Simulation summary

Task: estimate the r²SCAN+rVV10 result for a surface Ti atom (bonded to H and 5 N; 0.1 Å below the adsorbate-free surface's top heavy atom; one of 2 alike) beside intact adsorbed SiH3(NMe2) on bare TiN(100) (coverage 0.86 per nm²).
Answer: Ti-H bond distance 1.99 angstrom, shortest Ti–N bond 2.03 angstrom and largest bonded Ti–N distance 2.21 angstrom